First-principles data

| compound | theory | remark | thermodynamic energy threshold E_thr at 0 K [eV] |
|---|---|---|---|
| electron-induced heterolytic cleavage MoO2I2 → MoO2I⁺ + I⁻ in the gas phase | r2SCAN-D4//ωB97X-D3(BJ) | not checked against measurements | 8.88 |